Computed values

Hf2Ti2CN3 (Pmm2), +3.6% shear strain between [010] and [001] / MACE-MPA-0 (machine-learned potential) / E_strain 6.272 meV/atom / shear stress τ 5.160 GPa
Au-Cu-Sn compound AuCuSn2 (#156), +1% axial strain in the [0001] direction / r²SCAN (remark: doubtful) / E_strain 0.915 meV/atom
SiO2 (silicon(IV) oxide) (#180), ε_biax = +2% in the (11-20) plane / LDA / E_strain 6.963 meV/atom / mean in-plane normal stress in the tension-positive convention 4.213 GPa
ordered InP0.5As0.5 (#8), ε_biax = +0.8% in the (001) plane / CHGNet 0.3.0 (machine-learned potential) / E_strain 0.426 meV/atom / mean in-plane normal stress in the tension-positive convention 0.274 GPa
K5RbS6 (Amm2), -1.5% biaxial strain in the (100) plane / PBE+D3 / E_strain 1.834 meV/atom / mean in-plane normal stress in the tension-positive convention -0.624 GPa
cadmium tin antimonide (CdSnSb2) (#122), ε_biax = +1.5% in the (001) plane / PBEsol / E_strain 2.236 meV/atom / mean in-plane normal stress in the tension-positive convention 0.795 GPa
PbSiAs2 (#160), (0001) plane strained biaxially by +1.5%, remaining dimensions unchanged / PBE+D3(BJ) / E_strain 2.235 meV/atom / mean in-plane normal stress in the tension-positive convention 0.831 GPa
ordered Si0.625Ge0.375 (#215), -0.75% axial strain in the [110] direction / PBEsol / E_strain 0.557 meV/atom / uniaxial stress σ (positive in tension) -1.115 GPa
Zn-In compound ZnIn5 (#155), ε_biax = +0.5% in the (0001) plane / PBEsol (remark: doubtful) / E_strain 0.171 meV/atom
Tc-Al compound Tc2Al (#139), -1.5% axial strain in the [001] direction / PET-OMAD-S (machine-learned potential) / E_strain 1.086 meV/atom / uniaxial stress σ (positive in tension) -1.741 GPa
InGaAsP (#8), (010) plane strained biaxially by -3%, remaining dimensions unchanged / PET-OMat-S (machine-learned potential) / E_strain 21.53 meV/atom / mean in-plane normal stress in the tension-positive convention -4.863 GPa
MgSnN2 (R3m), +3% uniaxial strain along [0001] / PBE / E_strain 7.718 meV/atom / uniaxial stress σ (positive in tension) 5.717 GPa
PdCoOS (#160), +2.4% axial strain in the [0001] direction / PBEsol / E_strain 8.592 meV/atom / uniaxial stress σ (positive in tension) 9.012 GPa
PdNi7Ge7Si (#6), ε_biax = -0.8% in the (001) plane / SevenNet-l3i5 (machine-learned potential) / E_strain 0.697 meV/atom / mean in-plane normal stress in the tension-positive convention -1.013 GPa
LiSbSe2 (#141), ε_biax = +0.75% in the (100) plane / PET-OMat-S+D3(BJ) (machine-learned potential) / E_strain 0.891 meV/atom / mean in-plane normal stress in the tension-positive convention 0.853 GPa
BaSb2O6 (barium metaantimonate) (#162), ε_biax = -1.2% in the (0001) plane / PBE / E_strain 3.534 meV/atom / mean in-plane normal stress in the tension-positive convention -2.950 GPa
ordered MoS0.5Se1.5, two-dimensional (2D) nanosheet, uniaxial Δa/a0 = +0.8%, with a the shortest lattice vector / LDA / E_strain 0.717 meV/atom / uniaxial stress (tension positive) 0.947 N/m
Sr2TiRuO6 (P4/mmm), +4.5% shear strain between [100] and [001] / MACE-MPA-0 (machine-learned potential) / E_strain 5.585 meV/atom / shear stress τ 3.243 GPa
titanium vanadium oxide (TiVO4) (#119), ε_biax = -0.75% in the (001) plane / MACE-MPA-0 (machine-learned potential) / E_strain 0.895 meV/atom / mean in-plane normal stress in the tension-positive convention -1.634 GPa
β-tin elemental silicon, uniaxial ε_[110] = +2.4%, ε⊥ = 0 / PET-OMAD-S (machine-learned potential) / E_strain 5.170 meV/atom / uniaxial stress σ (positive in tension) 4.487 GPa
Ba2SrCaTi4O12 (#139), (110) plane strained biaxially by +2%, remaining dimensions unchanged / LDA (remark: doubtful) / E_strain 12.86 meV/atom
iron nickel boride (FeNiB2) (#31), -0.75% axial strain in the [100] direction / CHGNet 0.3.0 (machine-learned potential) / E_strain 0.227 meV/atom / uniaxial stress σ (positive in tension) -0.971 GPa
CrFeB8 (P2/m), -1.5% uniaxial strain along [100] / PBEsol / E_strain 2.532 meV/atom / uniaxial stress σ (positive in tension) -7.553 GPa
ordered Ge0.25Si0.75 (#156), ε_biax = -2.4% in the (0001) plane / PET-OMat-S (machine-learned potential) / E_strain 15.85 meV/atom / mean in-plane normal stress in the tension-positive convention -5.176 GPa